Relaxed structures from a DFT study of the aqueous cleavage of the Ge-Ge bond of GeF3-GeH3 (a cluster model of germanium) by water; 3 further explicit waters

They can include metastable forms and fragments. Learned potentials proposed many of the starting structures.

The products' complex (3 F, 2 Ge, 11 H and 4 O atoms, singlet), relaxed in B3LYP-D4 in a continuum of water:
20
pbc="F F F"
F 2.628 -0.702 0.898
Ge 1.36 0.198 -0.033
F 0.167 -1.098 0.376
F 2.627 1.439 -0.449
Ge -2.739 0.131 2.052
O 1.026 1.142 1.749
O -0.118 -1.409 -3.198
O 1.846 -0.825 -1.645
O 0.029 1.178 -0.786
H -2.071 -1.081 2.722
H -4.077 0.438 2.749
H -1.822 1.362 2.194
H 0.395 1.996 -1.158
H 0.085 1.341 1.921
H 1.356 0.656 2.526
H -0.879 -0.844 -2.984
H 2.534 -0.397 -2.184
H 1.065 -1.054 -2.268
H -0.431 -2.316 -3.045
H -2.981 -0.154 0.562
